At the r2SCAN+rVV10 level, the reaction O-AlEt2* + O3 → O-AlEt(CH2CH2-OOOH)* (oxidant's insertion; following O-H* + AlEt3 → O-AlEt2* + C2H6; the grafted Al is bonded to one O and one OH of the surface) on SiO2(101) surface (α-cristobalite) bearing 4.9 OH/nm² as single silanols (cell cross-section 1.63 nm² parallel to the surface) (remark: not checked against measurements; a higher saddle may lie on the way; a lower path may exist; a spin crossing wasn't calculated; a structure isn't fully relaxed; an electron probably moves on adsorption; its electronic state is in doubt; one determinant describes ozone poorly; the surface has already gained unpaired spins) shows a transition-state energy relative to the adsorbed state of 0.99 eV.